Calculated properties

4H-SiC (P63mc), B on C's site next to O on C's site, 4H polytype, charge +1, on the C site with 4 Si at 1.89 Å and the C site with 4 Si at 1.88 to 1.90 Å, atom: Si with 2 C at 1.83 to 1.84 Å, 1 B at 1.85 Å and 1 O at 2.33 Å, 1.8 Å from the defect
functional: HSE06 ΔSCF on r2SCAN geometries
remark: such values missed their lab check; the frozen core may make Si's shifts 10 to 20% too large
silicon 2p core-electron binding energy minus its value at the same site in the defect-free lattice: 0.44 eV
ΔEB(Si 2p) relative to the perfect-crystal Si site average: 0.46 eV

Si3N4 film on the Si(001) substrate, Si atom (bonded to 1 N at 1.87 Å and 3 Si at 2.35 to 2.43 Å; 1.9 Å from the defect's centre; 2.3 Å into the Si from the interface) at an N dangling bond (backed by two Si) (charge +1; 0.7 Å into the Si from the interface) in a stack
functional: HSE06 ΔSCF
remark: atoms' shifts narrowly missed their lab check; one small model of the interface; the frozen core made Si's shifts 12% too large in test molecules
Si 2p binding energy shift with respect to the same atom without the defect: 1.55 eV